| Formula | Case | Method | Remark | Transition level above valence band of 4H-SiC (+1/0) [eV] |
|---|---|---|---|---|
| C vacancy with added 4 H near the interface of SiO2 on the polar faces of 4H-SiC | 3.8 Å into the 4H-SiC from its (0001) silicon-face interface with SiO2 (interface 1) | TASK | one site in one model; one charge is only metastable; the same calculation in HSE06 missed its lab check | -0.76 |